DFT results

Formula	Space group	Case	Functional	Remark	⁹¹Zr isotropic hyperfine coupling constant [MHz]
monoclinic ZrO2	P21/c	Cl on O's site next to interstitial O, charge -2, spin 1/2, on the O site with 3 Zr at a mean 2.09 Å, about C1 symmetry, nucleus: Zr with 6 O at 2.11 to 2.28 Å and 1 Cl at 2.48 Å, with the most spin	r2SCAN on HSE06 geometries	hardly checked against measurements for such a metal; much of the isotropic part may be the PAW potential's error; the isotropic part is numerically unsure by about 3 MHz; the orbital term is left out, and may be large; the isotropic part lacks core polarization; in a test radical the isotropic part was over 25% off the all-electron value	57.9
HfZrO4	Pc	Mg on Hf's site next to a vacancy of O, polar orthorhombic phase, Hf and Zr in alternate (001) planes, charge -1, spin 1/2, on the O site with 2 Hf and 1 Zr at a mean 2.11 Å, about C1 symmetry, nucleus: Zr with 6 O at 2.02 to 2.23 Å, with the most spin	r2SCAN on HSE06 geometries	the isotropic part is numerically unsure by about 3 MHz; the isotropic part lacks core polarization; in a test radical the isotropic part was over 25% off the all-electron value	-88.3